Crystal & System & Theory & Remark & Average ICOHP per intact P–In backbond prior to modification, for raised surface P coordinated to 2 added H [eV] & avg. intact P-In back-bond ICOHP (after modification, lifted surface P bonded to 2 added H) [eV] \\
\hline
initially clean InP(110) with 6.1 adsorbed HBr molecules per nm² & 1.47 nm^2 surface supercell & r2SCAN+rVV10 & a rebuilt layer, which a real surface needn't reach; from a provisional projection & -5.07 & -4.03 \\